Computed values

[r2SCAN ΔSCF] Cd1 Te1, tellurium divacancy (Va_Te–Va_Te), charge 0, atom: Te with 4 Cd at 2.81 to 2.99 Å, 4.5 Å from the defect (remark: such values missed their lab check, which had only other elements): Te 3d binding energy shift with respect to the pristine bulk = -0.22 eV, initial-state contribution to the Te 3d core-level shift relative to the perfect crystal = -0.18 eV, screening contribution to the Te 3d binding-energy shift with respect to the pristine crystal = -0.04 eV